Computed values

Hf0.5Zr0.5O2:Si (6.25 cat%) in the monoclinic P21/c phase, epitaxially strained to the (001) plane of the polar phase at +2% biaxial strain, in its own lowest-energy orientation, single Hf15Zr15Si2O64 SQS by r2SCAN+rVV10 => mean q_B(Si) 3.29 e, mean q_B(Hf) 2.72 e, mean q_B(Zr) 2.68 e, mean q_B(O) -1.37 e